First-principles data

compound, theory, remark, static relative permittivity εr
"melt-quenched amorphous Se-Ge-As (38 at.% Ge and 19 at.% As, balance Se)", r²SCAN, a learned potential made the glass, 14.3
melt-quenched amorphous SiN₀.₈₅₂ (2.725 g/cc), r²SCAN, a learned potential made the glass, 10.8
melt-quenched amorphous hafnium silicon aluminum oxide (Hf₀.₄₄Si₀.₃₅Al₀.₂₁O₁.₈₉₅), r²SCAN, a learned potential made the glass, 10.4
"melt-quenched amorphous S-Ge (22 at.% Ge, balance S)", r²SCAN, a learned potential made the glass, 5.26
melt-quenched amorphous Hf₃₃Zr₃.₅Sc₂.₃O₃₀.₆N₃₀.₆, r²SCAN, a learned potential made the glass, 25.3
"melt-quenched amorphous S-Se-Ge (43 at.% Se and 7 at.% Ge, balance S)", r²SCAN, a learned potential made the glass, 5.78
"melt-quenched amorphous Se-Ge-Te (35 at.% Ge and 20 at.% Te, balance Se)", r²SCAN, a learned potential made the glass, 12.3
"melt-quenched amorphous Si₀.₅₇C₀.₄₃:H (7 at.% H, 2.543 g/cc)", r²SCAN, a learned potential made the glass, 12.9
melt-quenched amorphous IGTO (In:Sn:Ga = 63:31:6), r²SCAN, a learned potential made the glass, 15.9
melt-quenched amorphous niobium aluminum tellurium oxide (Nb₀.₃₅Al₀.₀₇Te₀.₅₈O₂.₁₄), r²SCAN, a learned potential made the glass, 23.6
amorphous In56Sn30W14 oxide, r²SCAN, a learned potential made the glass, 14.5
"melt-quenched amorphous Si-Te-As-P (31 at.% Te, 20 at.% As and 9 at.% P, balance Si)", r²SCAN, a learned potential made the glass, 12.9
melt-quenched amorphous silicon calcium phosphorus oxide (Si₀.₅₂Ca₀.₂₉P₀.₁₉O₁.₈₀₅), r²SCAN, a learned potential made the glass, 6.85
melt-quenched amorphous silicon zirconium phosphorus oxide (Si₀.₇₁Zr₀.₂₃P₀.₀₆O₂.₀₃), r²SCAN, a learned potential made the glass, 5.97
melt-quenched amorphous silicon lanthanum strontium oxide (Si₀.₇₁La₀.₁₉Sr₀.₁O₁.₈₀₅), r²SCAN, a learned potential made the glass, 7.62
amorphous Si75Al19B6 oxynitride with 40% N, r²SCAN, a learned potential made the glass, 6.48
melt-quenched amorphous aluminum hafnium titanium oxide (Al₀.₆₅Hf₀.₁₉Ti₀.₁₆O₁.₆₇₅), r²SCAN, a learned potential made the glass, 12.9
melt-quenched amorphous (Ti₀.₈₈Zr₀.₁₂)O₂, r²SCAN, a learned potential made the glass, 29.1
melt-quenched amorphous Hf₂₁.₉Mg₁₉.₄O₄₉.₉N₈.₈, r²SCAN, a learned potential made the glass, 17.3
melt-quenched amorphous In-Mg-O (cation ratio In:Mg = 94:6), r²SCAN, a learned potential made the glass, 15.0
melt-quenched amorphous Si₃₁Zr₃.₁O₆₁.₃N₄.₆, r²SCAN, a learned potential made the glass, 4.69
"melt-quenched amorphous Si:H (12 at.% H, 2.099 g/cc)", r²SCAN, a learned potential made the glass, 13.4
melt-quenched amorphous Si₂₆Al₁₁.₂O₅₀.₉N₁₁.₉, r²SCAN, a learned potential made the glass, 5.79
melt-quenched amorphous gallium tin zinc oxide (Ga₀.₃₇Sn₀.₃₃Zn₀.₃O₁.₅₁₅), r²SCAN, a learned potential made the glass, 13.6
melt-quenched amorphous silicon lanthanum aluminum oxide (Si₀.₆₇La₀.₂Al₀.₁₃O₁.₈₃₅), r²SCAN, a learned potential made the glass, 7.16
"melt-quenched amorphous Se-Ge-Sb (34 at.% Ge and 27 at.% Sb, balance Se)", r²SCAN, a learned potential made the glass, 25.6
melt-quenched amorphous titanium zinc tantalum oxide (Ti₀.₅Zn₀.₂₆Ta₀.₂₄O₁.₈₆), r²SCAN, a learned potential made the glass, 22.3
melt-quenched amorphous HZO (Zr:Hf = 64:36), r²SCAN, a learned potential made the glass, 21.8
melt-quenched amorphous In-Si-O (cation ratio In:Si = 78:22), r²SCAN, a learned potential made the glass, 14.1
"melt-quenched amorphous Se-Ge-Te-Ga (29 at.% Ge, 17 at.% Te and 14 at.% Ga, balance Se)", r²SCAN, a learned potential made the glass, 17.1
melt-quenched amorphous (Lu₀.₅La₀.₃₉Al₀.₁₁)₂O₃, r²SCAN, a learned potential made the glass, 19.0
"melt-quenched amorphous Ge-Te-Se-As (28 at.% Te, 22 at.% Se and 19 at.% As, balance Ge)", r²SCAN, a learned potential made the glass, 16.8